DFT results

[r2SCAN+rVV10] Hf2Zr2SSe7 (space group P3m1): electron band mass = 0.51 mₑ
[r2SCAN] InAl2B2Sb4As (space group Imm2): electron band mass = 0.19 mₑ
[rev-vdW-DF2] Bi3SbSeTe5 (space group R3m), under biaxial strain of +3% in the (0001) plane, other dimensions fixed (remark: doubtful: the gap is so narrow that the bands may be inverted): electron band mass = 0.10 mₑ
[PBEsol] monoclinic AlNbO4, under uniaxial strain of +0.8% in the [010] direction (remark: doubtful): electron band mass = 1.27 mₑ
[rev-vdW-DF2] C6H3I3 (space group P212121), at 3 GPa: electron band mass = 1.41 mₑ
[PBEsol+D3(BJ)] Zn2Sn2SiO8 (space group C2/m): electron band mass = 0.24 mₑ
[HSE06] Rb4In4As3P (space group P1): electron band mass = 0.22 mₑ
[LDA] Pb2HgS2Br2 (space group C2/m) (remark: doubtful: it relaxed to a cell whose proportions differ from the given one's by over 8%): electron band mass = 0.32 mₑ
[PBEsol] Ca2ScTaO6 (space group P4/mmm) (remark: doubtful): electron band mass = 0.42 mₑ
[rVV10] C14H4Br10 (space group P-1), at a pressure of 1 GPa: electron band mass = 0.61 mₑ
[PBEsol] Sr4Ca2SnGeTe8 (space group C2/m) (remark: doubtful): electron band mass = 0.39 mₑ
[r2SCAN] CdSbS2Cl (space group C2/m): electron band mass = 0.39 mₑ